We ran SevenNet-0 (machine-learned potential) on the Pb<sub>Sb</sub> defect in monoclinic Sc<sub>6</sub>SbS<sub>4</sub> (P2<sub>1</sub>/m) (1 out of 4) and found that its substitution energy is 0.7 eV. We ran MACE-MPA-0 (machine-learned potential) on triclinic Hg<sub>2</sub>AuAg<sub>3</sub>O<sub>8</sub> (P-1) and found that its cell volume per atom is 14 A^3/atom. When the Te<sub>Y</sub>[0] defect (next to 3 Ge and 3 Te) in rhombohedral GaY<sub>8</sub>Ge<sub>3</sub>Te<sub>4</sub> (R-3m) (32-atom host supercell) is calculated with DFT (LDA), the density of states within about 0.4 eV of the Fermi energy is 0.426 states/eV per atom. When the v<sub>Mn</sub>[0] defect (next to 6 Mn) in trigonal Mn<sub>8</sub>Nb<sub>3</sub>Si (P3m1) (supercell size: 36 atoms, reference: pure elements) is calculated with optPBE-vdW (remark: doubtful: it includes the strain energy of another functional's geometry), the formation energy E<sub>f</sub> is 2.2 eV. When orthorhombic silver tetrathiophosphate (Ag<sub>3</sub>PS<sub>4</sub>) (Pmn2<sub>1</sub>) is calculated with DFT (LDA) (remark: doubtful: it includes the strain energy of another functional's geometry), the formation energy per atom is -0.2 eV per atom. When fergusonite lutetium niobate(010) (C2/c) (thickness t = 10.8 Å) is calculated with DFT (r2SCAN), the E<sub>vac</sub> − E<sub>VBM</sub> is 7.5 eV. We ran DFT (r2SCAN) on the (010) surface of BaCaO2 (Pnma) (9.2 Å film) and found that its surface energy σ is 1.0 J/m^2. We ran mBEEF on a neutral Rh vacancy in FeRh2S4 (I41/amd) (28-atom cell, from the pure elements) (remark: doubtful: it includes the strain energy of another functional's geometry) and found that its formation energy E<sub>f</sub> is 1.5 eV. We ran hybrid DFT (HSE06) on the Y<sub>Ca</sub> defect in cubic tetracalcium trialuminate (Ca<sub>4</sub>Al<sub>6</sub>O<sub>13</sub>) (I-43m) (1 out of 8) (remark: doubtful: it includes the strain energy of another functional's geometry) and found that its substitution energy is 0.8 eV. We ran DFT-PBEsol on the Ge<sub>As</sub> defect (4-fold site) in monoclinic CdAs<sub>4</sub> (P2<sub>1</sub>/c) (1 out of 24) and found that its density of states within about 0.4 eV of the Fermi energy is 0.172 states/eV per atom. We ran hybrid DFT (HSE06) on the v<sub>H</sub>[0] defect in monoclinic rubidium hydrogen sulfide (RbHS) (P2<sub>1</sub>/m) (36-atom host supercell) (remark: doubtful: differences from other cells or methods may come from unequal k-meshes, smearings or other settings) and found that its largest single-site spin moment (m<sub>max</sub>) is 0.510 μB. We ran hybrid DFT (HSE06) on a neutral Ir-on-Nb antisite in NbIrNi4 (F-43m) (24-atom cell) and found that its density of states within about 0.4 eV of the Fermi energy is 0.392 states/eV per atom, its spin polarisation in the vicinity of the Fermi level is -10.57 %, its total spin moment m<sub>s</sub> of the cell is 12.47 μB and its largest single-site spin moment (m<sub>max</sub>) is 0.787 μB.